First-principles data

Within DD-r2SCAN, Si on Hf's site next to a vacancy of O in monoclinic HfO2 (P21/c) (on the O site with 3 Hf neighbours at a mean 2.08 Å, net spin 1 μB at charge -1 and 0 μB at charge -2) (remark: the host also self-traps holes; such values missed their lab check) is found to have a vertical emission energy if radiative (hole capture at charge -2) of 4.98 eV.